the reaction Rh(C2H4)(Cp)* → Rh(C2H4)* + (Cp)* on Rh(100) | optB88-vdW//rev-vdW-DF2 (remark: this method puts whole depositions too far uphill; a bond is so stretched that an adsorbate may be little more than its pieces; a pose with a barely broken bond is lower) | reaction energy E_rxn, non-interacting separate adsorbates: -0.39 eV
HNMe2 adsorbed on Si(111), with one F on each top Si atom, undissociated, 0.87 molecules/nm² | RPBE-D3//r2SCAN+rVV10 (remark: not checked against measurements; an idealized termination) | adsorption energy, negative when adsorption is favourable: -0.38 eV
rock-salt magnesium monoxide, oxygen-site nitrogen next to interstitial hydrogen, q = -1, S = 1/2, approximate Cs symmetry | r2SCAN on HSE06 geometries (remark: this charge is never the stable one) | integrated spin density summed over all H sites: 0.49 electrons | integrated spin density summed over all Mg sites: 0.03 electrons | integrated spin density summed over all N sites: 0.00 electrons | integrated spin density summed over all O sites: 0.48 electrons
sapphire (aluminum(III) oxide), oxygen-site fluorine next to aluminum-site magnesium, spin-1/2 center with charge -1 and roughly C1 symmetry | DD-PBE0 on HSE06 geometries (remark: this charge is never the stable one) | integrated spin density summed over all Al sites: 0.45 electrons | integrated spin density summed over all F sites: 0.17 electrons | integrated spin density summed over all Mg sites: 0.05 electrons | integrated spin density summed over all O sites: 0.33 electrons
Me-amd loss from adsorbed Al(Me-amd)(CH3), giving Al(CH3)* + Me-amd*, on Al/Ru-terminated RuAl(110), Me-amd: N,N'-dimethylacetamidinate | optB88-vdW//rev-vdW-DF2 (remark: the same calculation in rev-vdW-DF2 missed its lab check) | energy barrier for the surface reaction from the adsorbed initial state: 0.35 eV
α-cristobalite SiO2(101) slab with 4.9 single Si–OH groups per square nanometer of surface, reaction OH* + AcOH → OAc* + H2O (surface group's replacement), periodic cell with a 1.63 nm² cross section | transition-state theory on HSE06-D3(BJ)//r2SCAN+rVV10 with a ωB97M-V cluster correction (remark: not checked against measurements) | log_10 r for barrier crossing from the gas phase (r in s⁻¹ per unoccupied site, p = 1 Torr, T = 100 °C): -4.0 | log_10 r for barrier crossing from the gas phase (r in s⁻¹ per unoccupied site, p = 1 Torr, T = 200 °C): -3.1 | log_10 r for barrier crossing from the gas phase (r in s⁻¹ per unoccupied site, p = 1 Torr, T = 300 °C): -2.5 | log_10 r for barrier crossing from the gas phase (r in s⁻¹ per unoccupied site, p = 1 Torr, T = 400 °C): -2.0 | log10 surface reaction rate constant (s⁻¹, from the adsorbed state, 100 °C): -3.8 | log10 surface reaction rate constant (s⁻¹, from the adsorbed state, 200 °C): -0.4
amorphous In2O3, O atom (neighbours In at 2.06 Å (which has 4 O), In at 2.10 Å (5 O), In at 2.21 Å (6 O); 2.65 Å from the defect) at an O vacancy (charge +2; the missing O was bonded to 3 In; nearest metals In at 2.1 Å, In at 2.2 Å, In at 2.5 Å, In at 3.4 Å and In at 3.8 Å) | LAK with a full core hole on r2SCAN geometries (remark: such values missed their lab check; a learned potential made the glass) | shift in the O K-edge absorption threshold with respect to the same atom without the defect: -0.61 eV | O K-edge XAS centroid shift vs. the same atom in the defect-free structure: 0.01 eV
elementary step Al(CH3)3* + NiCl2* → Al(CH3)3Cl* + NiCl* on Al-terminated NiAl(100) | optB88-vdW//rev-vdW-DF2 (remark: the same calculation in rev-vdW-DF2 missed its lab check; only an estimate, as no saddle converged; further bonds break past the saddle) | activation energy E_a (reference: reactants adsorbed separately): 0.20 eV
gas-phase ion-pair formation e⁻ + SeH(NHtBu) → SeH⁻ + NHtBu⁺ (rearranged) + e⁻ | ωB97M-V//ωB97X-D3(BJ) (remark: not checked against measurements) | thermochemical onset at 0 K: 5.04 eV
interstitial H near the interfaces of the Hf0.5Zr0.5O2/SiO2 stack on Si(001), at 0.6 Å from interface 2 into a-SiO2 (first a-SiO2/Hf0.5Zr0.5O2 interface), q = +1: bonded to 1 O, q = -1: bonded to 1 Hf | HSE06 (remark: one site in one model; its depth differs with its charge; this method missed its lab check) | E(+1/-1) − E_V, with E_V of Si: 0.48 eV | distance of the (+1/-1) trap level below E_C of Si: 0.65 eV | thermodynamic transition level ε(+1/-1) relative to the valence band maximum of amorphous SiO2: 4.00 eV | E_C − E_t (+1/-1, a-SiO2): 3.47 eV | thermodynamic transition level ε(+1/-1) relative to the valence band maximum of amorphous Hf0.5Zr0.5O2: 3.58 eV | E_C − E_t (+1/-1, a-Hf0.5Zr0.5O2): 1.72 eV
CH3OH* dissociation into CH2OH* + H* on the Mo(321) surface at an acac coverage of 1.8 nm⁻², 1.67 nm² cell, acac: acetylacetonate | harmonic transition-state theory on rev-vdW-DF2 (remark: this method missed its lab check on clean surfaces' barriers; the layer has a lower arrangement that the search missed; any barrier to entering the layer is left out) | log10 of the reactive sticking probability at 300 °C, assuming no blocking by the layer: -0.3
amorphous oxide with a metal composition of In:Ga:Zn = 2:1:2, In atom (bonded to 5 O; 3.36 Å from the defect) at interstitial H (charge -1; as a hydroxyl; nearest metals Zn at 2.5 Å, In at 2.7 Å, In at 2.8 Å, In at 3.0 Å and Zn at 3.1 Å) | r²SCAN (remark: not checked against measurements; a learned potential made the glass; metals trap two of the electrons, and in HSE06 such forms are almost never as stable as charge +1; includes a lasting rearrangement of the glass; without the cell's charged background, about 0.2 eV higher per unit of positive charge; with the core hole its sign may differ) | In 1s XPS binding energy shift (initial-state approximation) referenced to the mean of all In sites in the defect-free film: -0.17 eV | initial-state In 1s core-level binding energy shift relative to the same atom in the defect-free structure: 0.05 eV
the gas-phase ligand exchange RuHCl(CO)3 + BH3 → RuH2(CO)3 + BH2Cl | PBE0-D3(BJ)//ωB97X-D3(BJ) (remark: not checked against measurements) | ΔH_rxn at 298 K: -12.4 kJ/mol
β-phase Si3N4 (0001) surface with areal densities of 6.0 NH2/nm² and 6.0 NH/nm², band of the wag of NH2 bonded to Hf and Si (mixed with the twist of NH2 bonded to Hf and Si; the higher in wavenumber of 2 such; one mode per cell) at the reacting site before the step N-HfCl2(NH2)* + NH3 → N-HfCl(NH2)2* + HCl (earlier: HfCl4 binds at N-H and loses Cl as HCl, then NH3 replaces the grafted group's Cl with NH2, releasing HCl), lateral cell size 1.5 nm² | GGA-PBEsol (remark: not checked against measurements; rough, from few k-points) | in-plane IR intensity per cell (x + y): 270 km/mol
ferroelectric Pca2_1 Hf0.5Zr0.5O2(001) film sandwiched between Ti-terminated TiN(111) electrodes under short-circuit conditions, 8 cation planes thick, ordered alloy, rock-salt TiN strained to fit the film, single domain, polarization counted from cubic fluorite, with Si in place of all the outermost cations at its top interface | LDA on r2SCAN+rVV10 geometries (remark: not checked against measurements; an interface reacted) | interface-averaged electron Schottky barrier in the up-polarized state minus that in the down-polarized state: -0.29 eV | energy of the up-polarized state relative to the down-polarized state: -0.03 J m⁻²
interstitial O near the interfaces of the HfO2/SiO2 stack on Si(110), 4.0 Å into the amorphous HfO2 from interface 3, the second interface of SiO2 with HfO2, bonded to 2 Hf + 1 O at charge 0, bonded to 3 Hf at charge -2 | HSE06 (remark: one site in one model; the defect moves or rebonds away from this site; its depth differs with its charge) | net spin moment, q = -2: 0.00 μB | d(O–Hf), shortest bond of the O atom, q = -2: 2.030 Å | IAO charge of the O atom, charge state -2: -0.80 e
H2* + F* → HF* + H* on Si-terminated HfSi(210) (axes b < c < a) | r2SCAN+rVV10//rev-vdW-DF2 (remark: not checked against measurements) | reaction energy E_rxn, non-interacting separate adsorbates: 1.27 eV
amorphous In-Zn oxide (In:Zn = 1:5), O atom (neighbours Zn at 1.97 Å (which has 4 O), Zn at 1.99 Å (4 O), Zn at 2.01 Å (4 O), Zn at 2.03 Å (4 O)), defect-free, quenched sample 3, 1 eV broadening, energy scale calibrated to ZnO's measured peak | r2SCAN with a full core hole (remark: such values missed their lab check; a learned potential made the glass) | O K-edge absorption onset at a cross section of 0.25 Mb: 532.10 eV | center of mass of the O K-edge XAS spectrum between 528 and 548 eV: 538.49 eV | O K-edge XAS peak position (1st of 2 peaks): 534.5 eV | O K-edge photoabsorption peak location (no. 2 of 2): 537.8 eV
Cu (Fm-3m), free-standing 1.24 nm thick (111) film, 6 atomic layers, with 9 Cl atoms/nm² adsorbed in an ordered layer on the top face | PBEsol on rescaled r2SCAN geometries (remark: this method missed its lab check on elements' work functions) | mean work function φ (upper and lower surfaces): 5.05 eV
wurtzite GaN (P63mc), B on Ga's site next to B on Ga's site, charge +1, C1 symmetry | r²SCAN (remark: further local modes may be missing) | average B–N bond length (3 bonds) for the defect B atom closer to its nearest N: 1.525 Å | mean B–N distance over 3 neighbors of the defect B with the longer nearest-N distance: 1.630 Å | total spin moment m_spin: 1 μB
ZrSiO4 (I41/amd), La on Zr's site next to a vacancy of O, charge 0, spin 1/2, about Cs symmetry, nucleus: Zr with 8 O at 2.10 to 2.28 Å, 3.64 Å from the atom with the most spin | r2SCAN on HSE06 geometries (remark: this charge is never the stable one) | quadrupolar coupling constant of ⁹¹Zr: 24.3 MHz | site spin magnetisation (Voronoi-cell integration): 0.011 electrons
amorphous oxide with a metal composition of In:Ga:Zn = 2:3:1, In atom (with a share of the trapped electrons; neighbours O at 2.09, 2.16, 2.31 and 2.54 Å; nearest metal In at 2.83 Å; 4.63 Å from the defect) at interstitial H (charge -1; as a hydroxyl; nearest metals In at 2.6 Å, Ga at 2.6 Å, In at 2.7 Å, Ga at 2.8 Å and In at 2.8 Å) | r²SCAN (remark: such values missed their lab check, which had only other elements; a learned potential made the glass; metals trap two of the electrons, and in HSE06 such forms are almost never as stable as charge +1; includes a lasting rearrangement of the glass) | quadrupole coupling constant C_Q of ¹¹⁵In: 276 MHz | electric-field-gradient (EFG) asymmetry η: 0.64
sinoite (disilicon dinitride oxide), nitrogen-site fluorine | G0W0@r2SCAN + r2SCAN relaxation energies (remark: the host's gap may be too narrow; the carriers probably lie mostly on the host's atoms; not converged with the cell's size; not checked against measurements) | charge-state transition level (0/-2) referenced to the VBM: 5.39 eV
antimony-doped 2H-WSe2 (P63/mmc) at a doping concentration of 2.0×10²¹ cm⁻³ (6.25% of Se sites), bulk layered structure, periodically repeated neutral impurities, r2SCAN+rVV10 lattice of the pure host, spin-orbit coupling not included | LAK on r2SCAN+rVV10 geometries (remark: not checked against measurements) | doping-induced valence band edge shift (aligned at the host cores): 0.133 eV | spectral weight retained by the valence band edge: 95 % | Sb character of the VBM: 5.9 % | E_v(minority spin) − E_v(majority spin): 0.044 eV | E_C(doped) − E_C(undoped) with the host cores aligned: 0.033 eV | unfolded weight at the conduction band edge E_c: 96 %